Calculated properties

Within PBE0+SOC, BeZn4Se5 (R3m) is found to have a computed smallest valence-to-conduction band gap at the same k-point of 3.248 eV.

Within r2SCAN meta-GGA, AlBPSb (P3m1) (biaxially strained by +1% in the (0001) plane) is found to have a unit-cell parameter a of 3.805 Å, a c-axis lattice parameter of 6.339 Å, a calculated density of 3.981 g/cm³, a mean nearest-neighbour distance of 2.173 Å, a min. B–1NN distance of 2.000 Å and a longest B–X distance (X = first-shell neighbor) of 2.000 Å.

Within r2SCAN meta-GGA, Y2CS (P63/mmc) is found to have a mh* (harmonic average over directions) of 0.394 m₀.

Ta₂HfN (P4/nmm) (under 6 GPa) was studied in r2SCAN meta-GGA, where its relative change in volume ΔV/V0 equals -2.524 %.

Within SCAN, CrB-type scandium monosilicide (Cmcm) is found to have a density of states within about 0.2 eV of the Fermi energy of 0.480 states/eV per atom and a mean Fermi velocity ⟨vF⟩ of 4.541 10⁵ m/s.

Within HSE06 hybrid DFT, SrBe₂As₂ (P3̄m1) is found to have a heat of formation of -0.7 eV atom⁻¹.

Within DD-RSH-CAM, ScCu2GaO4 (P-3m1) (at 8 GPa) is found to have a computed smallest valence-to-conduction band gap at the same k-point of 4.605 eV.

Within r2SCAN+D4, GaTlO₂Cl₂ (C2/c) is found to have an orientationally averaged electronic relative permittivity εr,∞ of 4.069 and a n∞ (orientational average) of 2.017.

Al₂InN₃ (I4̄m2) (biaxially strained by +0.5% in the (001) plane) was studied in DFT (PBEsol), where its lowest zone-center optical phonon frequency (negative if imaginary) equals 157.2 cm⁻¹, its orientationally averaged electronic relative permittivity εr,∞ equals 5.675 and its n∞ (orientational average) equals 2.382.

Within HSE06 hybrid DFT, ordered PbS₀.₅Se₀.₂₅Te₀.₂₅ (Cm) (remark: doubtful) is found to have a mh* (harmonic average over directions) of 0.143 m₀.

Within r2SCAN+D3(BJ), 1T-hafnium disulfide (P3̄m1) (+1.5% (0001) biaxial strain, out-of-plane dimension fixed) is found to have a strain-induced change in total energy of 5.265 meV/atom and an average in-plane normal stress (+ tensile, − compressive) of 2.609 GPa.

GaInScN₃ (P3m1) was studied in WC, where its volume equals 11 Å³ per atom.